Task: estimate the r2SCAN result for In2O3 (indium oxide) in C2/m (on the lattice of Sc2O3).
Answer: calculated direct band gap 1.935 eV
In experiments on unstrained In2O3 (bixbyite, Ia-3), the optical gap is 3.71 eV.

Q: What does HSE06+D3(BJ) give for Bi3S4 in R-3m (+0.8% biaxial strain in the (0001) plane)?
A: The mean atomic volume is 24.9 Å^3/atom.